First-principles data

crystal, symmetry, system, functional, result
SrCu2Ge2, I4/mmm, "(103) surface, ending in Cu over Ge", r2SCAN, perpendicular relaxation of the outermost copper atoms away from the slab's central plane -0.42 Å
Ba2In, "Pnma, #62", "(001) surface plane, Ba-terminated, with In beneath", r2SCAN, perpendicular relaxation of the outermost barium atoms away from the slab's central plane 0.03 Å
TaSn2, "Fddd, #70", "(010) surface plane, Sn-terminated, with Ta2Sn2 beneath", r2SCAN, perpendicular relaxation of the outermost tin atoms away from the slab's central plane -0.20 Å
Ni3Pd2, "R-3m, #166", "(01-12) surface plane, terminated by a half-occupied layer of Ni, with Ni and Pd beneath", r2SCAN, perpendicular relaxation of the outermost nickel atoms away from the slab's central plane -0.46 Å
WMo2, "Fmmm, #69", "(001) surface plane, Mo-terminated, with W beneath", r2SCAN, perpendicular relaxation of the outermost molybdenum atoms away from the slab's central plane -0.09 Å
HfTi2Ni4Sb4, "I-42m, #121", "(101) surface plane, terminated by a half-occupied layer of Sb, with Ni beneath", r2SCAN, perpendicular relaxation of the outermost antimony atoms away from the slab's central plane -0.10 Å
DyCu2Ge2, "I4/mmm, #139", "(101) surface plane, terminated by a half-occupied layer of Dy, with Cu beneath", r2SCAN, perpendicular relaxation of the outermost dysprosium atoms away from the slab's central plane -0.39 Å
Ca5(AsO4)3F, P-1, "(100) surface, ending in half a plane of Ca over O", r2SCAN, perpendicular relaxation of the outermost calcium atoms away from the slab's central plane -0.36 Å
BaCu4As2, "R-3m, #166", "(10-11) surface plane, Cu-terminated, with As beneath", r2SCAN, perpendicular relaxation of the outermost copper atoms away from the slab's central plane -0.11 Å
CaCTeO5, "Pbca, #61", "(111) surface plane, O-terminated, with 3 O beneath", r2SCAN, perpendicular relaxation of the outermost oxygen atoms away from the slab's central plane 0.04 Å
Sr9In3O2, "P-3m1, #164", "(0001) surface plane, In-terminated, with 3 Sr beneath", r2SCAN, perpendicular relaxation of the outermost indium atoms away from the slab's central plane -0.21 Å
Sc2(HPO3)3, "P6_3/m, #176", "(10-11) surface plane, H-terminated, with O and ScPO2 beneath", r2SCAN, perpendicular relaxation of the outermost hydrogen atoms away from the slab's central plane 0.02 Å